Simulation summary

Formula  Theory  Remark  Result
interface between RuAl(110) and MoSi2(001)  r2SCAN+rVV10  this method failed its lab check  work of separation W_sep 4.14 J/m2; work of adhesion (lesser of the work of separation and twice the metal surface energy) 4.14 J/m2; contact angle θ 58 °
CdZnTe2(001) [zincblende (100)]/AgInTe2(001) heterojunction, coincidence cell 4  r2SCAN+rVV10 with dielectric-dependent hybrid r2SCAN band edges  not checked against measurements  VBO (film − the substrate) -0.33 eV; CBO (film − the substrate) 0.56 eV
LaRh2(100)/Gd2BiO2(001) interface  r2SCAN+rVV10  -  work of separation W_sep 2.65 J/m2; shortest interfacial contact distance 2.70 Å; CPD -1.71 eV
interface between Tl(0001) and SrHfO3(001)  r2SCAN+rVV10  this method failed a lab check: a work of adhesion's change between two substrates  work of separation W_sep 0.62 J/m2; work of adhesion (lesser of the work of separation and twice the metal surface energy) 0.62 J/m2; contact angle θ 71 °
TaC(100)/SnS(100) interface  r2SCAN+rVV10 with HSE06 band edges  this method failed a lab check: a barrier's change between two metals on one substrate  p-type barrier height 1.17 eV
Mg2Si(110)/NiBr2(0001) heterojunction  r2SCAN+rVV10 with HSE06 band edges  -  VBO (film − the substrate) 2.11 eV; CBO (film − the substrate) -0.63 eV
HgCdTe2(100) [zincblende (110)]/Te3SeO8(001) heterojunction  r2SCAN+rVV10 with HSE06 band edges  -  VBO (film − the substrate) 2.43 eV; CBO (film − the substrate) -1.05 eV
Si(111) contacted by VSi2, with W segregation  r2SCAN with HSE06 band edges  this method failed its lab check  n-type barrier height 0.59 eV; p-type barrier height 0.53 eV